r2SCAN+SOC gives the (10-10) surface of Mg6RhBi2 [P-62m] (14.0 Å film) an electron work function of 3.61 eV.

MACE-MPA-0 (machine-learned potential) predicts that Sn substituting for Si (site 4 of 4) in Si7C2Ge5 [C2] (1 in 21) has a ΔE_sub of 0.27 eV.

PBEsol+DMFT gives Ga substituting for Co in Mg2FeCo3 [R-3m] (1 in 12) a largest screened d-shell local moment in the paramagnetic phase of 1.970 Bohr magnetons and a largest instantaneous d-shell moment m_inst of 2.384 Bohr magnetons.

HSE06 gives Ga_Al (next to 11 Al and 1 Ge) in Al8Ge [I4/mmm, tetragonal] (1 in 24) an electronic density of states near the Fermi level (within about 0.4 eV) of 0.336 states/eV per atom.